Simulation summary

LDA run on CuInSn (P4/nmm) (remark: doubtful: it includes the strain energy of another functional's geometry) finished: energy relative to the P42/mmc ordering = 5.295 meV/atom